{"formula": "RuV10", "sg": "C2/m", "case": "under biaxial strain of +2% in the (001) plane", "xc": "DFT-r2SCAN", "a [Å]": 12.46, "b lattice parameter [Å]": 4.324, "lattice constant c [Å]": 6.322, "theoretical density [g cm⁻³]": 6.913, "nearest-neighbor distance averaged over all atoms [Å]": 2.469, "minimum distance from V to its nearest neighbors [Å]": 2.418}
{"formula": "In2Ni5Co", "sg": "I4/mmm", "xc": "DFT-PBEsol", "a [Å]": 5.221, "lattice constant c [Å]": 7.347, "theoretical density [g cm⁻³]": 9.653, "nearest-neighbor distance averaged over all atoms [Å]": 2.604}